{"formula": "(1 0 1)-oriented tetragonal HfTa5Mo4 surface", "sg": "P4/mmm, No. 123", "case": "film 6.3 angstroms in thickness", "xc": "r2SCAN meta-GGA", "calculated band-gap energy [eV]": 0.0}
{"formula": "hexagonal Ba3Sr2Sb3", "sg": "P63/mcm, No. 193", "xc": "HSEsol", "average DOS within approximately ±0.4 eV of the Fermi level [states/eV per atom]": 0.326}
{"formula": "monoclinic ordered Cd0.6Hg0.4Se0.4Te0.6", "sg": "Cm, No. 8", "case": "antimony atom occupying a tellurium lattice site (SbTe) (next to 4 Cd), substitution level 1/9", "xc": "PET-OMat-S (machine-learned potential)", "substitutional energy [eV]": 1.5}
{"formula": "trigonal caesium hexafluoroplatinate(IV)", "sg": "P-3m1, No. 164", "case": "(11-20)-oriented surface, film 12.4 angstroms in thickness", "xc": "HSE03", "electron affinity (EA) [eV]": 3.2}